{"compound": "Gd3ScO6", "space_group": "R-3", "system": "at 600 K", "method": "r2SCAN meta-GGA", "cubic forces at classical thermal displacements percent of harmonic": 20, "four phonon percent of heat carrying phonons scattering": 5, "tunnelling percent of conductivity": 11}
{"compound": "EuAl2S4", "space_group": "Cccm, orthorhombic", "system": "at 300 K", "method": "r2SCAN meta-GGA", "cubic forces at classical thermal displacements percent of harmonic": 16, "four phonon percent of heat carrying phonons scattering": 8, "tunnelling percent of conductivity": 3}